rigid-ion Morse (force field) gives ordered Si<sub>0.5</sub>Ge<sub>0.5</sub>O<sub>2</sub> (Cmmm, no. 65) (remark: without LO-TO splitting) a highest Γ-point phonon frequency of 1003 cm⁻¹.

DFT-PBEsol gives MnNi<sub>6</sub>Pt<sub>5</sub> (P4/mmm, no. 123) a formation energy per atom of -0.06 eV atom⁻¹.

PBE+D3(BJ) gives BeCdSSe (P3m1, no. 156) (remark: doubtful: it includes the strain energy of another functional's geometry) a formation energy per atom of -0.58 eV atom⁻¹.

DFT-PBEsol gives Ta6Mo (C2/m) a density of states N(E) averaged over approximately E<sub>F</sub> ± 0.2 eV of 1.089 states/eV per atom.

mBJ predicts that ordered Na<sub>0.5</sub>Li<sub>0.5</sub>AsSe<sub>2</sub> (Cm, no. 8) (+2% uniaxial strain along [010], other dimensions held) has a hole effective mass m<sub>h</sub>* harmonically averaged over directions of 0.656 m₀.

DFT-PBE predicts that HfZrO4 (P4/nbm) has an atomic volume of 11.2 Å^3/atom.

DFT-r2SCAN predicts that trizirconium tetranitride (I-43d, no. 220) has an electron effective mass m* of 0.59 m₀.

EAM (force field) predicts that CoFe<sub>2</sub>NiPd<sub>2</sub> (Amm2, no. 38) has a lowest Γ-point phonon frequency excluding acoustic modes (imaginary reported as negative) of 129.8 cm⁻¹.

WC predicts that ordered Na<sub>0.5</sub>Li<sub>0.5</sub>NbO<sub>3</sub> (R3, no. 146) (remark: doubtful: it includes the strain energy of another functional's geometry) has a formation energy per atom of -2.59 eV atom⁻¹.

MACE-MPA-0 (machine-learned potential) predicts that WMoB4 (P-3m1) has an atomic volume of 9.3 Å^3/atom.

SevenNet-l3i5 (machine-learned potential) predicts that barium disulfide (C2/c, no. 15) has a bulk elastic modulus of 27 GPa.

DFT-HSE06 predicts that As<sub>3</sub>Ga<sub>2</sub>In (I-4m2, no. 119) has a calculated direct band gap of 0.903 eV.

DFT-PBEsol predicts that ordered Ta<sub>1.5</sub>Nb<sub>0.5</sub>O<sub>5</sub> (Amm2, no. 38) (+1.6% biaxial strain in the (001) plane) has a total energy per atom referenced to zero strain of 4.136 meV per atom and a mean in-plane stress σ<sub>∥</sub> (positive = tensile) of 2.605 GPa.

DFT-PBE gives PbAs2S4 (Pnma) (at 6 GPa) a maximum first-shell As–neighbour separation r<sub>max</sub> of 2.599 Å and a volumetric strain of -14.53 %.

DFT-PBEsol gives an isolated sheet of GeMnP<sub>2</sub>Se<sub>6</sub> a magnetic moment per atom of 0.50 μ_B/atom.

optB88-vdW predicts that GaAlNSb (P3m1) (on the lattice of GaAlNAs) has a density of states N(E) averaged over approximately E<sub>F</sub> ± 0.2 eV of 0.302 states/eV per atom and a mean magnitude of the group velocity on the Fermi surface of 5.327 10⁵ m/s.